DFT results

Calculations on Ba2 Br6 Ge1 (P31m) with r2SCAN+rVV10 yield a min. optical phonon freq. (Γ point) of 53 cm^-1, a wavenumber of the highest vibrational mode at the Brillouin zone center with TO–LO splitting of 222 cm^-1 and a mean infrared-active phonon frequency of 82 cm^-1. With r2SCAN+rVV10, we obtain for Na1 Nb1 O3 (R3c) a min. optical phonon freq. (Γ point) of 100 cm^-1 and a wavenumber of the highest vibrational mode at the Brillouin zone center with TO–LO splitting of 921 cm^-1. With r2SCAN+rVV10, we obtain for LiSnN (P63mc) a min. optical phonon freq. (Γ point) of 26 cm^-1, a wavenumber of the highest vibrational mode at the Brillouin zone center with TO–LO splitting of 556 cm^-1 and a mean infrared-active phonon frequency of 320 cm^-1. With r2SCAN+rVV10, we obtain for B1 Be1 Na1 O3 (Cc) a min. optical phonon freq. (Γ point) of 68 cm^-1 and a wavenumber of the highest vibrational mode at the Brillouin zone center with TO–LO splitting of 1405 cm^-1.